First-principles data

[finite-field PBEsol] otherwise H-terminated Si(111), those unreacted Si-H bonds that were held in place (5 per cell) around the step SiH2Cl2(g) → SiHCl2* + H* (at two neighbouring top atoms (bare Si and bare Si)), 1.2 nm² supercell (remark: not checked against measurements; each bond is taken as a local mode): summed infrared intensity of their stretches (before the step, field normal to the surface) = 53 km/mol
[finite-field PBEsol] otherwise H-covered 3C-SiC(001)-2×1, those unreacted Si-H bonds that were held in place (13 per cell) around the step C2H2(g) → C2H2* (at the two atoms of one dimer (bare Si and bare Si)), 1.5 nm² cell (remark: not checked against measurements; each bond is taken as a local mode): summed infrared intensity of their stretches (before the step, field normal to the surface) = 124 km/mol
[finite-field PBEsol] α-cristobalite SiO2(101) slab bearing 4.9 single silanols (≡Si-OH) per square nanometer of surface, those unreacted O-H bonds that were held in place (3 per cell) around the step O-H* + SiMe3Cl → O-SiMe2Cl* + CH4, 1.6 nm² supercell (remark: not checked against measurements; the product may have lower forms; each bond is taken as a local mode): summed infrared intensity of their stretches (after the step, field normal to the surface) = 27 km/mol